Computed values

Formula, Case, Functional, Remark, "Most negative segregation energy among the sites, from the most stable site in bulk Cu (negative = attractive) [eV]"
fcc Cu Σ11 (332)[1-10] symmetric tilt GB with P at the boundary, segregant areal density 0.83 nm^-2, GGA-PBEsol, the same calculation in r2SCAN missed its lab check, -0.54